Task: estimate the PBEsol result for Mg4RhAg3 (P4/mmm, tetragonal) (compare: elements).
Answer: GGA-PBEsol bandgap Eg 0.00 eV

Task: estimate the PBEsol result for LaCoSb2 (P4/nmm, tetragonal) (compare: mixture).
Answer: GGA-PBEsol bandgap Eg 0.00 eV

Q: What does PBEsol give for MgTaRu2 (Fm-3m, cubic) (compare: structure)?
A: The GGA-PBEsol bandgap Eg is 0.00 eV.

Q: What does PBEsol give for CaAl2O4 (P21/m) (compare: mixture)?
A: The GGA-PBEsol bandgap Eg is 5.12 eV.